First-principles data

CuAu-I ordered InGaAs2 in P-4m2 / AM05 (remark: doubtful) / elastic constant C13: 43.47 GPa / elastic constant C33: 91.29 GPa / elastic constant C44: 41.88 GPa
W3MoS7Se in P3m1, -0.5% uniaxial strain along [1-100] / PBE / hole mass (harmonic mean over directions): 0.848 m_e
Al$_4$NPSb$_2$ in R3m / PBE / computed band gap: 0.00 eV
CoAg in R$\bar{3}$m / r²SCAN (remark: doubtful: it includes the strain energy of another functional's geometry) / energy relative to the Cmmm structure: -32.36 meV/atom